Calculations on trigonal W₄STe₇ (P3m1) with rVV10 yield a K_0 of 43 GPa.

With GLLB-SC, we obtain for GaAlN2 (I-42d) (+0.8% biaxial strain in the (100) plane) a theoretical direct band gap of 4.540 eV.

With HSE06, we obtain for trigonal GaPbIO₆ (P312) (biaxial ε_∥ = -0.5%, (0001) plane) a theoretical direct band gap of 3.501 eV.

Calculations on L12 Ni₃Sn with PET-OMAD-S (machine-learned potential) (remark: without LO-TO splitting) yield a highest-frequency Γ mode without LO–TO splitting of 258 1/cm.

With PET-MAD-S 1.6 (machine-learned potential), we obtain for tetragonal Au₂AgZn (P4/mmm) a formation energy of -0.15 eV per atom.

With r²SCAN+D3(BJ)-ATM, we obtain for tetragonal HfTiSn₄ (I422) an average volume per atom of 24.2 Å³/atom.

Calculations on rhombohedral Pb₃CdSe₂Te₂ (R3m) (lattice fixed to that of Hg₃CdSe₂Te₂) with r²SCAN+SOC yield a theoretical energy band gap of 0.00 eV.

With HSE06, we obtain for orthorhombic Ca₂Ag₂Al (Immm) an average volume per atom of 24.6 Å³/atom.

With PET-OMat-S (machine-learned potential), we obtain for tetragonal MgIn₂SnN₄ (I-42m) a formation energy of -0.18 eV per atom.

Calculations on tetragonal V₅Mo₂ (I4/mmm) with PBEsol yield a lowest zone-centre optic mode frequency (negative when imaginary) of 46.90 1/cm.

Calculations on tetragonal AgAlSiSe₄ (I-4) with AM05 yield an average volume per atom of 24.3 Å³/atom.

Calculations on monoclinic Na₂MoO₂Te₂ (C2/c) with HISS (remark: without LO-TO splitting) yield a highest-frequency Γ mode without LO–TO splitting of 966 1/cm.

Calculations on orthorhombic Al₃N₂P (Imm2) (biaxial ε_∥ = -1.6%, (001) plane) with LDA yield an average volume per atom of 12.7 Å³/atom.

With SG4, we obtain for hexagonal TaRuCo (P6₃/mmc) (remark: without LO-TO splitting) a highest-frequency Γ mode without LO–TO splitting of 272 1/cm.

With PBEsol, we obtain for Cd4Zn2Se5Te (P3m1) (at 1 GPa) a lowest zone-centre optic mode frequency (negative when imaginary) of 20.67 1/cm.

With PBEsol, we obtain for orthorhombic TaNbFe (Imma) a formation energy of -0.02 eV per atom.

Calculations on tetragonal NbV₅Ir₂ (P-4m2) with r²SCAN yield a formation energy of -0.51 eV per atom.

With r²SCAN, we obtain for CdZn3S4 (P3m1) (remark: without LO-TO splitting) a highest-frequency Γ mode without LO–TO splitting of 344 1/cm.

With HSE06+D3, we obtain for monoclinic Se₂S (C2) (remark: without LO-TO splitting) a highest-frequency Γ mode without LO–TO splitting of 373 1/cm.

Calculations on orthorhombic MnCoRuSn (Pmmm) with OFR2 yield a magnetization M of 1.02 μB/atom.

Calculations on delta-NiIn (Pm-3m) with HSE06 yield a density of states within about 0.4 eV of the Fermi energy of 0.349 states/eV per atom.

With MACE-MPA-0 (machine-learned potential), we obtain for trigonal MgZnO₂ (P3m1) an average volume per atom of 12.3 Å³/atom.

With r²SCAN, we obtain for tetragonal RuAl₅ (I4/mcm) (lattice fixed to that of CoAl₅) an intrinsic resistivity at 300 K of 36.9 uOhm cm.

Calculations on InGaAsSb (Pmm2) with HSE06 yield a theoretical energy band gap of 0.30 eV.

Calculations on tetragonal ZnAu₂Al (P4/mmm) with HISS+SOC yield a theoretical energy band gap of 0.00 eV.

Calculations on trigonal Zn₅S₄Te (P3m1) (-1% [1-100] uniaxial strain) with Stillinger-Weber (force field) yield a lowest zone-centre optic mode frequency (negative when imaginary) of 23.97 1/cm.

Calculations on trigonal Ta₂TiSi₂C₅ (P3m1) with PBEsol yield a formation energy of -0.04 eV per atom.

Calculations on tetragonal ZnBeSe₂ (I-42d) (+4.5% shear, axes [110] and [001]) with PBEsol yield a ΔE vs. the undeformed cell of 6.274 meV/atom and a τ of 2.302 GPa.

With r²SCAN, we obtain for trigonal Pt₃Li₂ (P-3m1) a formation energy of -0.51 eV per atom.

With LDA (VWN), we obtain for orthorhombic Hf₄Nb₄ZnIn (Cmmm) a theoretical energy band gap of 0.00 eV.

Calculations on tetragonal FePt₂Sb (I4/mmm) (lattice fixed to that of FeRh₂Sb) with HSE12s yield a theoretical energy band gap of 0.00 eV.

With r²SCAN+D3(BJ)-ATM, we obtain for Y2AlGaW2O12 (P-3) a CBM effective mass of 1.13 m₀.